According to PBE, the (010) surface of W2GeSi3 [Amm2] (4.6 Å film) (remark: doubtful: it includes the strain energy of another functional's geometry) has a surface energy γ of 2.00 J/m^2.
According to PBEsol, the (100) surface of TaNbP2 [Imm2] (6.6 Å film) has a WF of 4.75 eV.